DFT results

| compound | system | method | remark | electronic energy of the product complex relative to the separated reactants [kJ/mol] |
|---|---|---|---|---|
| wet-etch reaction in which aqueous NH2O⁻ breaks the Si-Si bond of silicon modeled as a SiH(SiH3)F-SiH3 cluster | explicit solvation by 3 further H2O, 1 mol dm⁻³ etchant, by an associative mechanism | ωB97M-V/SMD//B3LYP-D4 | this method missed its lab check | -196.6 |
| the aqueous cleavage of the Si-O bond of Si(OH)3-OB(OH)3⁻ (a cluster model of borosilicate glass) by H2F3⁻ | 3 further explicit waters, etchant at 1 mol/L, associative path | ωB97M-V/SMD//B3LYP-D4 | this method missed its lab check; continuum solvation is poor at so high a charge | -102.2 |
| the aqueous cleavage of the Si-N bond of SiCl(OH)2-NHSiH3 (a cluster model of nitride with leftover Cl) by HF2⁻ with NH4⁺ | 3 further explicit waters, etchant at 1 mol/L, its parts already together, associative path | ωB97M-V/SMD//B3LYP-D4 | this method missed its lab check | -126.3 |
| Si–N bond cleavage by F⁻ in the silicon nitride cluster model Si(NH2)2(OH)-NHSiH3 in aqueous solution | explicit solvation by 6 further H2O, 1 mol dm⁻³ etchant, by an associative mechanism | ωB97M-V/SMD//B3LYP-D4 | this method missed its lab check | -74.0 |
| the aqueous cleavage of the Si-Si bond of SiF3-Si(SiH3)(GeH3)2 (a cluster model of SiGe) by F⁻ | 3 further explicit waters, etchant at 1 mol/L, associative path | ωB97M-V/SMD//B3LYP-D4 | this method missed its lab check | -192.8 |
| hydrolytic cleavage of the silicon–oxygen bond of the SiO2 model compound Si(OSiH3)(OH)2-OSiH3 by H3O⁺ in aqueous acid | explicit solvation by 6 further H2O, 1 mol dm⁻³ etchant, by an associative mechanism | ωB97M-V/SMD//B3LYP-D4 | this method missed its lab check; probably too high, as the hydronium must stay beside the bond | -33.4 |
| water-induced Ge–Ge bond scission in the Ge(OH)F2-GeH3 cluster model of germanium in aqueous solution | associative pathway in pure water, 3 extra explicit H2O | ωB97M-V/SMD//B3LYP-D4 | this method missed its lab check | -22.6 |
| Ti–O bond cleavage in TiF3-OTi(OH)3 (a cluster model of TiO2) by F⁻ in aqueous solution | with 3 extra explicit water molecules and 1 M etchant, route where the new group first attaches to the metal | ωB97M-V/SMD//B3LYP-D4 | this method missed its lab check; includes the metal's uptake of water; the metal may hold too few waters; forms with a further bridge, which can be much lower, were left out | -132.4 |